| Compound | Space group | Method | Formation energy from the elements [eV/atom] |
|---|---|---|---|
| LiV3O4 | C2/m, monoclinic | r²SCAN+U | -2.3 |
| TlSbO3 | P-31c | r²SCAN | -1.4 |
| LiGa2S2Br | P3m1, trigonal | r²SCAN | -1.0 |
| Cs2Pt3S4 | Fmmm | r²SCAN | -0.9 |
| Ti3Sn | Fm-3m, cubic | r²SCAN | -0.3 |
| ZrPtGa | Pnma, orthorhombic | r²SCAN | -1.0 |
| Li3Ga2I6 | P-31m, trigonal | r²SCAN+rVV10 | -0.9 |
| C4O2N4S2 | C2/m, monoclinic | r²SCAN+D4 | 0.0 |